Formula  Symmetry  Theory  Density of states within about 0.2 eV of the Fermi energy [states/eV per atom]
HfIn  Pnma  DFT-PBEsol  0.604